First-principles data

1. hafnon (hafnium orthosilicate), pair made of a boron atom occupying a silicon lattice site and an yttrium atom occupying a hafnium lattice site: PBE0 binding energy (positive if they attract) (B_Si(+1) + Y_Hf(-1) → B_Si–Y_Hf(0)) 1.16 eV, binding energy (positive if they attract) (B_Si(0) + Y_Hf(-1) → B_Si–Y_Hf(-1)) 0.26 eV, binding energy (positive if they attract) (B_Si(-1) + Y_Hf(-1) → B_Si–Y_Hf(-2)) -0.19 eV
2. aluminum nitride (AlN), pair made of a carbon atom occupying a nitrogen lattice site and a zinc atom occupying an aluminum lattice site: PBE0 (remark: C_N–Zn_Al(+4) can rearrange into a lower defect; C_N–Zn_Al(+4) may not be converged; C_N(+4) may not be converged) binding energy (positive if they attract) (C_N(+4) + Zn_Al(0) → C_N–Zn_Al(+4)) 3.70 eV